Computed values

Compound & Symmetry & Case & Method & Remark & A$_{iso}$(²⁵Mg) [MHz] & Dipolar hyperfine constant b(²⁵Mg) with A∥ = a + 2b [MHz] \\
\hline
MgO & Fm-3m & P on O's site, charge +1, spin 1, about D3d symmetry, nucleus: Mg with 5 O at 1.93 to 2.15 Å and 1 P at 2.35 Å, 2.35 Å from the atom with the most spin, mean of 6 alike & DD-PBE0 on HSE06 geometries & the isotropic part lacks core polarization & -1.78 & -0.78 \\